Calculated properties

At the DFT (r2SCAN) level, a (21̄1̄3) slab of rhombohedral LaAlTiSnO₆ (space group R3) shows a γ_surf of 1.0 J m-2.